(10-10) ordered CuIn0.5Ga0.5O2 surface in P-3m1, #164, 13.6 Å slab / GGA-PBEsol / specific surface energy: 0.58 J m-2